Simulation summary

Within r²SCAN, LiNa2K3TeO6 (Cc) is found to have an elastic constant (C11) of 110 GPa, an elastic constant (C12) of 26.4 GPa, an elastic constant (C13) of 48.0 GPa, an elastic constant (C22) of 122 GPa, an elastic constant (C23) of 30.3 GPa and an elastic constant (C33) of 106 GPa.
NbScO4 (Pnc2) was studied in r²SCAN, where its elastic constant (C44) equals 65.2 GPa, its elastic constant (C55) equals 59.8 GPa and its elastic constant (C66) equals 100 GPa.